- CaCoSb2 (P4/nmm): r²SCAN (remark: doubtful) formation energy -0.49 eV/atom